{"compound": "Cs4Mg2SnSi", "space_group": "Amm2", "method": "vdW-DF", "energy of mixing from Cs2MgSi and Cs2MgSn in the Cmcm structure [meV/atom]": 0.488}